Simulation summary

[LDA] Li2NbBiO6 [R3], +2% uniaxial strain along [0001]: avg. transverse strain εT = -0.178 %
[MACE-MPA-0 (machine-learned potential)] SrPbF4 [R-3m], +2% biaxial strain in the (0001) plane: mean atomic volume = 17.9 Å3/atom
[PBEsol] PbGe5 [P21], +2% biaxial strain in the (001) plane: average in-plane stress (tensile positive) = 1.968 GPa
[PW91] FeIrPdNi [Pmmm]: magnetization M = 1.21 μB per atom